Simulation summary

| Crystal | Space group | Case | Theory | Remark | Result |
|---|---|---|---|---|---|
| anatase titanium dioxide | #141 | Y–N defect pair (Y_Ti–N_O), charge -1, spin 1/2, about C2v symmetry, nucleus: O with 3 Ti at 1.92 to 1.99 Å, 2.7 Å from the atom with the most spin, mean of 4 alike | PBEsol on HSE06 geometries | this charge is never the stable one | isotropic hyperfine interaction with the oxygen-17 nucleus -10.5 MHz; axial component of the ¹⁷O hyperfine tensor, (A∥ − A_iso)/2 -8.15 MHz; C_Q(¹⁷O) -0.80 MHz; Voronoi spin population of the atom 0.053 electrons |
| single-layer SnS-type SiGeSe2 with upper Si/Se and lower Ge/Se atoms | - | uniform polarization reversal, lattice kept fixed, s = all-atom arc length along the path | r2SCAN+rVV10 | not checked against measurements; the gap closes away from the polar form, so it's sensitive to the k-mesh | energy at a distance of 0.23 Å along the path minus the initial energy 78.2 meV per 4-atom cell; energy at a distance of 0.55 Å along the path minus the initial energy 490.9 meV per 4-atom cell; energy at a distance of 0.85 Å along the path minus the initial energy 434.1 meV per 4-atom cell; energy at a distance of 1.13 Å along the path minus the initial energy 319.0 meV per 4-atom cell; energy at a distance of 1.39 Å along the path minus the initial energy 450.1 meV per 4-atom cell; energy at a distance of 1.74 Å along the path minus the initial energy 686.6 meV per 4-atom cell |